First-principles data

## a Si dangling bond (backed by three O) with added F near the interface of SiO2 on Si(001) (model 4), 3.3 Å into the amorphous SiO2 from interface 1
HSE results
remark: one site in one model; its depth differs with its charge; the site was built around H, so may be tight; a lower structure may be missing; not checked against measurements
binding energy (positive if bound) relative to interstitial F 6.4 Å into the amorphous SiO2 (Fermi level at the VBM of Si): 4.00 eV
binding energy (positive if bound) relative to interstitial F 6.4 Å into the amorphous SiO2 (Fermi level at mid-gap of Si): 4.00 eV